{"formula": "zinc-blende SiC (3C, F-43m) with 3.12% Cd substitution on the C sublattice (1.5×10²¹ dopants/cm³)", "case": "neutral dopants arranged periodically, fixed undoped r2SCAN cell, without spin-orbit interaction", "xc": "HSE06 on r2SCAN geometries", "remark": "not checked against measurements", "mean energy of the minority-spin Cd p level in the conduction band (above the valence band edge) [eV]": 3.10, "bottom of the minority-spin Cd p level in the conduction band (above the valence band edge) [eV]": 3.10, "top of the minority-spin Cd p level in the conduction band (above the valence band edge) [eV]": 3.10, "filling of the minority-spin Cd p level in the conduction band [%]": 0.0, "share on Cd of the minority-spin Cd p level in the conduction band [%]": 27}